DFT results

MgZnO2 (space group Pmc21), neutral O vacancy (site 2 of 2), 32-atom cell, from the pure elements by MACE-MPA-0+D3(BJ) (machine-learned potential) => defect formation energy 5.37 eV
germanium-III, neutral V_Ge (site 1 of 2), 24 atoms per supercell, pure elements as reference by PET-MAD-S 1.6 (machine-learned potential) => defect formation energy 2.01 eV
PbSnGe₂Se₄ (space group Pm), neutral V_Pb, 32 atoms per supercell, pure elements as reference by rVV10 => defect formation energy 2.22 eV
AlInCdS₄, neutral V_S (next to 3 Cd and 1 In) in a sheet, 28 atoms per supercell, pure elements as reference by r²SCAN+D4 (remark: doubtful: it includes the strain energy of another functional's geometry) => defect formation energy 1.64 eV
AlGa₂PAs₂ (space group I-4m2), neutral V_Ga, +2% biaxial strain in the (001) plane of the ordered structure, 30-atom supercell, referenced to the pure elements by PBE => defect formation energy 3.91 eV
AlSc₃YN₅ (space group Cm), neutral V_N (next to 4 Sc and 2 Y), 50 atoms per supercell, pure elements as reference by r²SCAN => defect formation energy 4.05 eV
GaInNAs (space group P3m1), neutral In_Ga (next to 1 N), 32 atoms per supercell, pure elements as reference by PBE+D3(BJ) (remark: doubtful: it includes the strain energy of another functional's geometry) => defect formation energy 1.23 eV
open-framework Si (Si24) (space group Cmcm), neutral Si vacancy (site 1 of 3), 36-atom cell, from the pure elements by r²SCAN => defect formation energy 3.84 eV
AlB2-type niobium diboride (space group P6/mmm), neutral V_Nb, 24-atom supercell, Nb-rich conditions by PET-OMAD-S (machine-learned potential) => defect formation energy 2.61 eV
ordered Zr₀.₄Ti₀.₆N (space group C2/m), neutral V_Zr, 30 atoms per supercell, pure elements as reference by MACE-MPA-0 (machine-learned potential) => defect formation energy 2.82 eV
Zr₂CN (space group R-3m), neutral Oᵢ, 28 atoms per supercell, pure elements as reference by MACE-MPA-0 (machine-learned potential) => defect formation energy 0.09 eV
GeBiSbTe₄, neutral V_Sb in a sheet, 28 atoms per supercell, pure elements as reference by MACE-MPA-0 (machine-learned potential) => defect formation energy 0.83 eV